benzotriazole adsorbed on α-quartz SiO2(0001) with 9.7 geminal silanols per nm², coverage 0.70 per nm², intact / HSE06-D3//r2SCAN+rVV10 (remark: the same calculation in r2SCAN+rVV10 missed its lab check) / E_ads (negative for stable adsorption): -0.80 eV
Mo(C6H6)2 on an amorphous HfO2 film surface with [OH] = 6.7 nm⁻², undissociated, 0.84 molecules/nm² / HSE06-D3//r2SCAN+rVV10 (remark: not checked against measurements; one small patch, and a learned potential made the glass) / E_ads (negative for stable adsorption): -1.37 eV
acetylacetone (enol) adsorbed on Si(100)-(2×1), with one OH and one H on each dimer, and every OH on the same side of the row, undissociated, 0.85 molecules/nm² / CCSD(T)-corrected RPA+rSE//r2SCAN+rVV10 (remark: not checked against measurements; at best metastable, as a reacted form is lower in r2SCAN+rVV10) / E_ads (negative for stable adsorption): -0.68 eV
AlBr3 bound to hydroxylated α-Al2O3(0001), areal density of bridging OH 15.3/nm², undissociated, 0.73 molecules/nm² / r2SCAN+rVV10 (remark: not checked against measurements; counts from the monomer, though the vapour can be largely dimers) / E_ads (negative for stable adsorption): -2.98 eV
RuOF3 adsorbed on Ru(0001) / optB88-vdW//rev-vdW-DF2 (remark: the same calculation in rev-vdW-DF2 missed its lab check) / adsorption energy (negative values indicate binding): -4.59 eV / E_f (vs. Ru(s), HF(g), H2O(g), H2(g)): -0.30 eV
CH3OH(ads) on Br-precovered Mo(110) with an Br areal density of 6.2 × 10^14 cm⁻², cell cross-section 1.12 nm^2 / optB88-vdW//rev-vdW-DF2 (remark: the same calculation in rev-vdW-DF2 missed its lab check on clean surfaces) / adsorption energy (negative values indicate binding): -0.90 eV / change in adsorption energy relative to the clean surface (positive = weaker binding): -0.03 eV